First-principles data

We ran evGW@r²SCAN on LaVS₄ (I4₁/a) and found that its calculated minimum direct band gap is 2.549 eV.
When Sc4Te3S4 (C2/m) is calculated with PBEsol, the calculated minimum direct band gap is 0.879 eV.
We ran MS-B86bl on C12H24N2S2 (P-1) (at 3 GPa) and found that its calculated minimum direct band gap is 2.188 eV.
We ran M06-SX on BaSe₂Te (P4̄2₁m) and found that its calculated minimum direct band gap is 2.226 eV.
When sulfur (S) (P2₁/c) ((100) biaxial strain, ε = -3.6%) is calculated with OFR2, the calculated minimum direct band gap is 2.355 eV.
When TiSi₃O₈ (P2/m) ((001) biaxial strain, ε = +1%) is calculated with PBE0, the calculated minimum direct band gap is 3.583 eV.
We ran B3LYP on Ag5FCl4 (I4/mmm) (on the lattice of Ag5FBr4) and found that its calculated minimum direct band gap is 2.906 eV.
We ran vdW-DF2 on GaBN2 (P-4m2) (+2% uniaxial strain along [110]) and found that its calculated minimum direct band gap is 3.858 eV.
When Ga5Al3Te3Se5 (P3m1) (at 1 GPa) is calculated with r²SCAN+D3(BJ), the calculated minimum direct band gap is 0.987 eV.
We ran HSEsol on FeSbTe (P2₁/c) and found that its calculated minimum direct band gap is 1.061 eV.
When Sb₂Se₂Te (R3̄m) (ε_[0001] = -2%, uniaxial) is calculated with r²SCAN+D3(BJ), the calculated minimum direct band gap is 0.475 eV.
When K₂CaHfSe₄ (P2/m) is calculated with HSE06, the calculated minimum direct band gap is 1.751 eV.
We ran PBEsol on NaLaZr2O6 (Pmn21) and found that its calculated minimum direct band gap is 3.761 eV.
We ran r²SCAN+rVV10 on LaScAl₂O₆ (P4/mmm) (external pressure of 6 GPa) and found that its calculated minimum direct band gap is 2.990 eV.
When Zn₃Ga₃Si₂TaO₁₄ (P321) (lattice parameters set to Zn₃Al₃Si₂TaO₁₄ values) is calculated with r²SCAN+rVV10, the calculated minimum direct band gap is 3.812 eV.
We ran M05-2X on β-gallium(III) selenide and found that its calculated minimum direct band gap is 4.691 eV. In experiments on it, the band gap is 1.98 eV (β, 300 K, electrical).
We ran vdW-DF on Y2C3N6 (C2/m) and found that its calculated minimum direct band gap is 2.673 eV.
We ran PBEsol on CuGa₂PSe₂ (I4̄m2) and found that its calculated minimum direct band gap is 0.161 eV.
When W₂TiSe₆ (P6̄m2) is calculated with HSE06 (remark: doubtful: the gap is so narrow that the bands may be crossed or inverted), the calculated minimum direct band gap is 1.315 eV.
We ran DSH on K2NiF4-type Ca2SiO4 (I4/mmm) (at 16 GPa) and found that its calculated minimum direct band gap is 8.637 eV.
We ran MS2 on Sr2SiH8 (C2/m) and found that its calculated minimum direct band gap is 3.337 eV.
We ran HSE06 on HfSnMo2O10 (P-1) and found that its calculated minimum direct band gap is 4.609 eV.
We ran r2SCAN on Cd₅Zn₂S₆Se (R3m) and found that its calculated minimum direct band gap is 1.581 eV.
When wurtzite CdSe (P63mc) is calculated with HSE06+D3(BJ), the calculated minimum direct band gap is 1.666 eV and the energy relative to the NiAs-type phase is -84.09 meV atom⁻¹. As measured, CdSe (P63mc) has a band gap of 1.8 eV (hexagonal).